First-principles data

PET-MAD-S 1.6+D3(BJ) (machine-learned potential) gives ilmenite-type MgSnO3 (No. 148) a cell volume per atom of 11.2 Å^3/atom.